Computed values

Ta$_2$RuAl [#139], same cell size and shape as Ta$_2$RuCu by r²SCAN -> in-plane ρ$_0$ × λ (⊥ c) 8.489 10⁻¹⁶ Ω m², ρ$_0$ × λ (∥ c) 4.993 10⁻¹⁶ Ω m²
ZrWC$_2$ [#187] by r²SCAN -> in-plane ρ$_0$ × λ (⊥ c) 37.88 10⁻¹⁶ Ω m², ρ$_0$ × λ (∥ c) 16.74 10⁻¹⁶ Ω m², Poisson's ratio (Hill) 0.281, speed of sound (longitudinal, polycrystalline) 6.838 km s⁻¹, polycrystalline transverse sound velocity 3.776 km s⁻¹, Debye temperature derived from elastic moduli 556.7 K
PtCoNiAl$_3$ [#99] by r²SCAN -> in-plane ρ$_0$ × λ (⊥ c) 12.08 10⁻¹⁶ Ω m², ρ$_0$ × λ (∥ c) 13.49 10⁻¹⁶ Ω m², Poisson's ratio (Hill) 0.314, speed of sound (longitudinal, polycrystalline) 5.890 km s⁻¹, polycrystalline transverse sound velocity 3.067 km s⁻¹, Debye temperature derived from elastic moduli 440.8 K
ε-zirconium dihydride [#139], 4 GPa by GGA-PBEsol -> in-plane ρ$_0$ × λ (⊥ c) 19.96 10⁻¹⁶ Ω m², ρ$_0$ × λ (∥ c) 18.41 10⁻¹⁶ Ω m²
Ag2InAu [P4/mmm] by r²SCAN -> in-plane ρ$_0$ × λ (⊥ c) 8.953 10⁻¹⁶ Ω m², ρ$_0$ × λ (∥ c) 10.61 10⁻¹⁶ Ω m²
WSiC$_2$ [#156], same cell size and shape as WAlC$_2$ by r²SCAN -> in-plane ρ$_0$ × λ (⊥ c) 19.05 10⁻¹⁶ Ω m², ρ$_0$ × λ (∥ c) 22.62 10⁻¹⁶ Ω m²
Ga$_2$PSb [#166] by r²SCAN -> in-plane ρ$_0$ × λ (⊥ c) 9.007 10⁻¹⁶ Ω m², ρ$_0$ × λ (∥ c) 10.39 10⁻¹⁶ Ω m²
B2 cobalt aluminide [#221], -1% biaxial strain parallel to (001) by GGA-PBEsol -> in-plane ρ$_0$ × λ (⊥ c) 18.00 10⁻¹⁶ Ω m², ρ$_0$ × λ (∥ c) 14.11 10⁻¹⁶ Ω m², strain energy 2.483 meV per atom, average in-plane normal stress (+ tensile, − compressive) -3.358 GPa
tetragonal lanthanum dicarbide, +2% biaxial (001) strain at constant perpendicular cell length by GGA-PBEsol -> in-plane ρ$_0$ × λ (⊥ c) 14.76 10⁻¹⁶ Ω m², ρ$_0$ × λ (∥ c) 9.429 10⁻¹⁶ Ω m², strain energy 8.995 meV per atom, average in-plane normal stress (+ tensile, − compressive) 4.131 GPa
HfNbC$_2$ [#166], same cell size and shape as HfZrC$_2$ by GGA-PBEsol -> in-plane ρ$_0$ × λ (⊥ c) 11.41 10⁻¹⁶ Ω m², ρ$_0$ × λ (∥ c) 10.11 10⁻¹⁶ Ω m²
alpha-Ti [P63/mmc], -2.4% biaxial strain in the (0001) plane by DFT-LDA -> in-plane ρ$_0$ × λ (⊥ c) 13.26 10⁻¹⁶ Ω m², ρ$_0$ × λ (∥ c) 8.842 10⁻¹⁶ Ω m²
beta′-AuZn, +0.5% [111] uniaxial strain by WC -> in-plane ρ$_0$ × λ (⊥ c) 8.144 10⁻¹⁶ Ω m², ρ$_0$ × λ (∥ c) 8.020 10⁻¹⁶ Ω m²
bcc lithium metal, -0.8% biaxial strain parallel to (001) by DFT-LDA -> in-plane ρ$_0$ × λ (⊥ c) 8.963 10⁻¹⁶ Ω m², ρ$_0$ × λ (∥ c) 9.013 10⁻¹⁶ Ω m², strain energy -0.086 meV per atom, average in-plane normal stress (+ tensile, − compressive) 0.034 GPa
B2 ScAg, +1% [001] uniaxial strain by r²SCAN -> in-plane ρ$_0$ × λ (⊥ c) 10.28 10⁻¹⁶ Ω m², ρ$_0$ × λ (∥ c) 9.872 10⁻¹⁶ Ω m², strain energy 0.375 meV per atom, uniaxial stress (tension positive) 0.638 GPa
hcp Sc [P63/mmc], at 1.5 GPa by GGA-PBE -> in-plane ρ$_0$ × λ (⊥ c) 13.80 10⁻¹⁶ Ω m², ρ$_0$ × λ (∥ c) 5.133 10⁻¹⁶ Ω m²
AgLi [I41/amd], on the lattice of AgAl by GGA-PBEsol -> in-plane ρ$_0$ × λ (⊥ c) 12.30 10⁻¹⁶ Ω m², ρ$_0$ × λ (∥ c) 8.456 10⁻¹⁶ Ω m²
ruthenium aluminide [#187] by GGA-PBEsol -> in-plane ρ$_0$ × λ (⊥ c) 11.74 10⁻¹⁶ Ω m², ρ$_0$ × λ (∥ c) 4.713 10⁻¹⁶ Ω m²
kotulskite (PdTe) [P63/mmc], -1.2% uniaxial strain along [0001] by GGA-PBEsol -> in-plane ρ$_0$ × λ (⊥ c) 11.38 10⁻¹⁶ Ω m², ρ$_0$ × λ (∥ c) 6.782 10⁻¹⁶ Ω m², strain energy 1.181 meV per atom, uniaxial stress (tension positive) -1.483 GPa
TaTiSi [#156] by PW91 -> in-plane ρ$_0$ × λ (⊥ c) 9.690 10⁻¹⁶ Ω m², ρ$_0$ × λ (∥ c) 73.10 10⁻¹⁶ Ω m²
PtCuAl$_3$ [#156] by r²SCAN -> in-plane ρ$_0$ × λ (⊥ c) 15.47 10⁻¹⁶ Ω m², ρ$_0$ × λ (∥ c) 20.42 10⁻¹⁶ Ω m², Poisson's ratio (Hill) 0.256, speed of sound (longitudinal, polycrystalline) 5.779 km s⁻¹, polycrystalline transverse sound velocity 3.311 km s⁻¹, Debye temperature derived from elastic moduli 440.1 K
CaF2-type cobalt disilicide, +0.75% [001] uniaxial strain by GGA-PBEsol -> in-plane ρ$_0$ × λ (⊥ c) 9.354 10⁻¹⁶ Ω m², ρ$_0$ × λ (∥ c) 9.180 10⁻¹⁶ Ω m², strain energy 0.302 meV per atom, uniaxial stress (tension positive) 1.034 GPa
IrPtNiAl3 [P4mm] by GGA-PBEsol -> in-plane ρ$_0$ × λ (⊥ c) 11.84 10⁻¹⁶ Ω m², ρ$_0$ × λ (∥ c) 15.29 10⁻¹⁶ Ω m², Poisson's ratio (Hill) 0.337, speed of sound (longitudinal, polycrystalline) 5.252 km s⁻¹, polycrystalline transverse sound velocity 2.603 km s⁻¹, Debye temperature derived from elastic moduli 368.5 K
TaTiMoP$_3$ [#156] by GGA-PBEsol -> in-plane ρ$_0$ × λ (⊥ c) 37.52 10⁻¹⁶ Ω m², ρ$_0$ × λ (∥ c) 21.57 10⁻¹⁶ Ω m², Poisson's ratio (Hill) 0.254, speed of sound (longitudinal, polycrystalline) 6.643 km s⁻¹, polycrystalline transverse sound velocity 3.813 km s⁻¹, Debye temperature derived from elastic moduli 513.6 K
Pd$_2$AgSn [#187], same cell size and shape as Au$_2$AgSn by GGA-PBEsol -> in-plane ρ$_0$ × λ (⊥ c) 13.40 10⁻¹⁶ Ω m², ρ$_0$ × λ (∥ c) 16.97 10⁻¹⁶ Ω m²
Ru$_3$Pt [#187] by GGA-PBEsol -> in-plane ρ$_0$ × λ (⊥ c) 5.101 10⁻¹⁶ Ω m², ρ$_0$ × λ (∥ c) 11.89 10⁻¹⁶ Ω m²
body-centered tetragonal indium by r²SCAN -> in-plane ρ$_0$ × λ (⊥ c) 6.689 10⁻¹⁶ Ω m², ρ$_0$ × λ (∥ c) 7.823 10⁻¹⁶ Ω m²
AlB2-type zirconium diboride by GGA-PBEsol -> in-plane ρ$_0$ × λ (⊥ c) 22.22 10⁻¹⁶ Ω m², ρ$_0$ × λ (∥ c) 25.13 10⁻¹⁶ Ω m², Poisson's ratio (Hill) 0.133, speed of sound (longitudinal, polycrystalline) 9.639 km s⁻¹, polycrystalline transverse sound velocity 6.274 km s⁻¹, Debye temperature derived from elastic moduli 948.2 K [experiment: Poisson's ratio = 0.14 (298 K), Debye temperature = 585 K]
WHfSi [#107] by r²SCAN -> in-plane ρ$_0$ × λ (⊥ c) 20.40 10⁻¹⁶ Ω m², ρ$_0$ × λ (∥ c) 22.47 10⁻¹⁶ Ω m²
ZrWSi [#156] by r²SCAN -> in-plane ρ$_0$ × λ (⊥ c) 13.54 10⁻¹⁶ Ω m², ρ$_0$ × λ (∥ c) 28.62 10⁻¹⁶ Ω m²
Ti$_2$NbCN$_2$ [#139] by r²SCAN -> in-plane ρ$_0$ × λ (⊥ c) 6.535 10⁻¹⁶ Ω m², ρ$_0$ × λ (∥ c) 18.61 10⁻¹⁶ Ω m², Poisson's ratio (Hill) 0.221, speed of sound (longitudinal, polycrystalline) 9.562 km s⁻¹, polycrystalline transverse sound velocity 5.724 km s⁻¹, Debye temperature derived from elastic moduli 871.2 K
Ti$_2$CN [#187] by GGA-PBEsol -> in-plane ρ$_0$ × λ (⊥ c) 21.77 10⁻¹⁶ Ω m², ρ$_0$ × λ (∥ c) 7.398 10⁻¹⁶ Ω m²
AlCu [R-3m], on the lattice of PtCu by DFT-LDA -> in-plane ρ$_0$ × λ (⊥ c) 7.413 10⁻¹⁶ Ω m², ρ$_0$ × λ (∥ c) 10.03 10⁻¹⁶ Ω m²